DFT results

According to detailed balance with unit sticking on rev-vdW-DF2, CH3CHCH2 adsorbed on Mo(111) (remark: this method missed its lab check on binding energies) has a log10 k<sub>des</sub> (s⁻¹) at 200 °C of 1.3, a log10 k<sub>des</sub> (s⁻¹) at 300 °C of 4.1 and a log10 k<sub>des</sub> (s⁻¹) at 400 °C of 6.0.